At the HSE06 hybrid DFT level, SrCaPt₆Al₄ (No. 191) shows an elastic stiffness c44 of 69.57 GPa, a Hill-averaged Poisson ratio of 0.272, a longitudinal sound speed in the polycrystalline material of 4.707 km/s, a polycrystalline transverse sound velocity of 2.633 km/s and a θ_D^el of 333.5 K.
According to MACE-MPA-0 (machine-learned potential), Cu₃Tl₂SeS (No. 160) has an elastic stiffness c44 of 14.40 GPa, a Hill-averaged Poisson ratio of 0.321, a longitudinal sound speed in the polycrystalline material of 2.165 km/s, a polycrystalline transverse sound velocity of 1.111 km/s and a θ_D^el of 131.8 K.
At the MACE-MPA-0 (machine-learned potential) level, In₅N₃P₂ (No. 160) shows an elastic stiffness c44 of 28.00 GPa, a Hill-averaged Poisson ratio of 0.317, an empirically estimated Vickers hardness of 5.220 GPa, a longitudinal sound speed in the polycrystalline material of 4.785 km/s, a polycrystalline transverse sound velocity of 2.475 km/s and a θ_D^el of 304.1 K.
According to PET-OMAD-S+D3(BJ) (machine-learned potential), ZnBi₂Te (No. 160) has an elastic stiffness c44 of 14.08 GPa and a Hill-averaged Poisson ratio of 0.331.
At the SevenNet-0 (machine-learned potential) level, Ru₂Co₃Ni₂ (No. 160) (remark: not the ground state) shows an elastic stiffness c44 of 36.86 GPa, a Hill-averaged Poisson ratio of 0.403, a longitudinal sound speed in the polycrystalline material of 5.325 km/s, a polycrystalline transverse sound velocity of 2.146 km/s and a θ_D^el of 316.1 K.
According to PET-OMat-S (machine-learned potential), Sc₂PdAl₄Ge₂ (No. 139) has an elastic stiffness c44 of 36.92 GPa, a Hill-averaged Poisson ratio of 0.306, a longitudinal sound speed in the polycrystalline material of 5.586 km/s, a polycrystalline transverse sound velocity of 2.954 km/s and a θ_D^el of 373.9 K.
According to MACE-MPA-0+D3(BJ) (machine-learned potential), CdHgZn₄Se₆ (No. 156) has an elastic stiffness c44 of 13.86 GPa, a Hill-averaged Poisson ratio of 0.359, a longitudinal sound speed in the polycrystalline material of 3.765 km/s, a polycrystalline transverse sound velocity of 1.764 km/s and a θ_D^el of 202.6 K.
At the PET-OMat-S (machine-learned potential) level, W3GaC2 (P63/mmc) shows an elastic stiffness c44 of 117.7 GPa, a Hill-averaged Poisson ratio of 0.309, a longitudinal sound speed in the polycrystalline material of 4.979 km/s, a polycrystalline transverse sound velocity of 2.615 km/s and a θ_D^el of 374.4 K.
At the PET-OMAD-S (machine-learned potential) level, Ti4CdSiC2 (P-6m2) (on the lattice of Ti4InSiC2) shows an elastic stiffness c44 of 66.89 GPa, a Hill-averaged Poisson ratio of 0.254, a longitudinal sound speed in the polycrystalline material of 6.572 km/s, a polycrystalline transverse sound velocity of 3.776 km/s and a θ_D^el of 522.9 K.
According to MACE-MPA-0 (machine-learned potential), ZrTaAu₈ (No. 83) has an elastic stiffness c44 of 43.20 GPa, a Hill-averaged Poisson ratio of 0.399, a longitudinal sound speed in the polycrystalline material of 3.431 km/s, a polycrystalline transverse sound velocity of 1.410 km/s and a θ_D^el of 181.4 K.
According to PET-MAD-S 1.6 (machine-learned potential), NbPd₂Au (No. 166) (same cell size and shape as VPd₂Au) has an elastic stiffness c44 of 44.74 GPa, a Hill-averaged Poisson ratio of 0.433, a longitudinal sound speed in the polycrystalline material of 4.050 km/s, a polycrystalline transverse sound velocity of 1.395 km/s and a θ_D^el of 189.7 K.
At the MACE-MPA-0 (machine-learned potential) level, VIr₄Si₅ (No. 156) shows an elastic stiffness c44 of 65.02 GPa and a Hill-averaged Poisson ratio of 0.416.